Compound  Symmetry  Theory  Volume [Å³/atom]
tetragonal As1 B2 P1  P-4m2, #115  r²SCAN  12.6
hexagonal Ge1 Mo1 Ru1  P-6m2, #187  MACE-MPA-0 (machine-learned potential)  14.7